Computed values

LAK on r2SCAN geometries gives a Ga atom (with a share of the trapped electrons; neighbours O at 1.87, 1.93 and 1.98 Å; nearest metal Zn at 2.39 Å; 4.47 Å from the defect) at interstitial H (charge -1; as a hydroxyl; nearest metals Ga at 2.4 Å, Zn at 2.5 Å, Zn at 2.6 Å, In at 2.7 Å and In at 2.8 Å) in a-InGaZnO4 cooled at a rate of 3 × 10¹² K/s (remark: such values missed their lab check; a learned potential made the glass; metals trap two of the electrons, and in HSE06 such forms are almost never as stable as charge +1; includes a lasting rearrangement of the glass) a quadrupole interaction constant C_Q of the ⁷¹Ga nucleus of -22.7 MHz and a η (EFG) of 0.65.

PBE0-D3(BJ) on r2SCAN+rVV10 geometries predicts that one H2O molecule in SiO2 in the amorphous state (at one cell's bottleneck, centred 2.48 Å from the nearest atom of the undisturbed glass, closest contact H to O 1.86 Å) (remark: the same calculation in r2SCAN+rVV10 missed its lab check on average over such films; a learned potential made the glass; the gas only turns or shifts at the saddle; the barrier is only a lower bound for its path; one of the path's saddles is unconfirmed, so the barrier may be too low; the top is approximate, as no saddle converged) has a permeation barrier (highest point on the lowest-barrier path through the glass, relative to the free gas) of -0.15 eV and an overall diffusion barrier along the optimal minimum-energy path (MEP) through the glass, referenced to the lowest-energy site of 0.28 eV.